- Cu2BaNb2O7 (I4/mmm): DFT (PBEsol) density of states within about 0.4 eV of the Fermi level 0.596 states/eV per atom
- In4Ga2Te3Se3 (P3m1): PET-MAD-S 1.6+D3(BJ) (machine-learned potential) (remark: without LO-TO splitting) highest zone-center phonon frequency 256 cm⁻¹
- HgSnSTe (R3m, rhombohedral): DFT (PBEsol) formation energy -0.23 eV per atom
- Ga5N2As2Sb (R3m): vdW-DF-cx (remark: doubtful: it includes the strain energy of another functional's geometry) formation energy -0.06 eV per atom